Calculated properties

Task: estimate the PBE result for CoCrO3 (R-3).
Answer: heat of formation -1.49 eV/atom

Task: estimate the r2SCAN+D4 result for monoclinic (H3O)Cl3 (No. 12).
Answer: heat of formation -0.71 eV/atom

Q: What does r2SCAN+rVV10 give for Cs4CaCdSe4 (Pban)?
A: The heat of formation is -1.45 eV/atom.

Task: estimate the r2SCAN+U+rVV10 result for tetragonal TiCl2 (No. 136).
Answer: heat of formation -1.87 eV/atom
Experimentally, TiCl2 (P-3m1) has a formation enthalpy of -513.8 kJ/mol (298 K).

Task: estimate the r2SCAN result for hexagonal Mo2CrB6 (No. 191).
Answer: heat of formation -0.32 eV/atom

Task: estimate the r2SCAN result for orthorhombic NaBi(CO3)2 (No. 23).
Answer: heat of formation -1.54 eV/atom

Q: What does r2SCAN+rVV10 give for RbLiMn2P2 (P4/nmm)?
A: The heat of formation is -0.70 eV/atom.

Q: What does r2SCAN+U give for monoclinic NiCo2O6 (No. 12)?
A: The heat of formation is -0.78 eV/atom.

Task: estimate the r2SCAN result for LuHfBi (I4/mmm).
Answer: heat of formation -0.44 eV/atom

Task: estimate the r2SCAN result for Zr2Ta2WC5 (P63/mmc).
Answer: heat of formation -0.71 eV/atom

Q: What does r2SCAN give for monoclinic LiBaInSb2 (No. 10) (without spin polarization)?
A: The heat of formation is -0.84 eV/atom.

Q: What does r2SCAN give for Pd3US4 (Pm-3n)?
A: The heat of formation is -0.99 eV/atom.